a-InGaZnO<sub>4</sub> cooled at a rate of 270 × 10¹² K/s, In atom (neighbours O at 2.09, 2.10, 2.14, 2.23, 2.26 and 2.51 Å; nearest metal Ga at 2.99 Å; 2.77 Å from the defect) at interstitial H (charge +1; as a hydroxyl; nearest metals Ga at 2.3 Å, Zn at 2.5 Å, Zn at 2.7 Å, In at 2.8 Å and In at 3.5 Å) by DFT (r2SCAN) (remark: such values missed their lab check, which had only other elements; a learned potential made the glass; includes a lasting rearrangement of the glass) => C_Q(¹¹⁵In) 288 MHz, EFG asymmetry parameter η 0.24